Simulation summary

r2SCAN+SOC predicts that YAuSi in P31m has a DOS within ~0.4 eV of EF of 0.187 states/eV per atom.
DFT-PBEsol gives the (11-20) surface of Co1 Ru2 in P-6m2 (5.3 Å film) a magnetic moment per atom of 0.59 μ_B/atom.
DFT-r2SCAN gives neutral Pt on the Rh site in In1 Pt1 Rh2 in P4/mmm (32-atom cell, from the pure elements) an E_f of -0.25 eV.
PET-MAD-S 1.6 (machine-learned potential) gives Cd1 Ge1 S4 Tl2 in I-42m a modulus of rigidity (Hill average) of 11.65 GPa, a VRH Young's modulus of 30.99 GPa, a C11 of 48.71 GPa, a C12 of 15.49 GPa, a C13 of 16.58 GPa and a C33 of 89.85 GPa.
DFT-r2SCAN predicts that the (10-10) surface of Ag3 Ge1 Si2 Y3 in P-62m (18.1 Å film) has a surface energy σ of 1.56 J/m².
DFT-PBEsol gives the (001) surface of SrV2O6 in C2/c (11.2 Å film) a valence band maximum below the vacuum level of 6.65 eV.
BEEF-vdW gives the (001) surface of LiCdBO3 in P-1 (11.0 Å film) a valence band maximum below the vacuum level of 6.18 eV.
DFT-r2SCAN predicts that the (10-10) surface of O1 Sc3 in R-3c (8.1 Å film) has a surface energy σ of 1.30 J/m².
AM05 predicts that GaFeN2 in P-4m2 (remark: doubtful: it includes the strain energy of another functional's geometry) has a GaN–FeN mixing energy (F-43m endmembers as reference) of 342.4 meV/atom.
v2-sregTM predicts that a neutral H interstitial defect in Al4 Au3 Ca2 Mg1 in P-4m2 (30-atom cell) has a DOS within ~0.4 eV of EF of 0.458 states/eV per atom.
DFT-PBEsol gives Co1 Cu3 Ni2 in Pm a magnetic moment per atom of 0.39 μ_B/atom.
DFT-HSE06 predicts that the (110) surface of Au5 Zn2 in C2/c (9.1 Å film) has a WF of 4.73 eV.
DFT-r2SCAN predicts that Ba1 Ni1 P4 Pd1 in I-4m2 has an atomic volume of 18.7 Å^3/atom.
DFT (LDA) predicts that the (010) surface of Ni5 Ta2 in Ibam (10.9 Å film) has a WF of 4.71 eV.
DFT-PBEsol gives Pb5TeSe4 in P-1 (remark: doubtful: the gap is so narrow that the bands may be inverted) an orientationally averaged effective hole mass (harmonic average) of 0.101 m₀.
DFT-HSE06 predicts that rhombohedral LaMnO3 has a magnetic moment per atom of 0.80 μ_B/atom.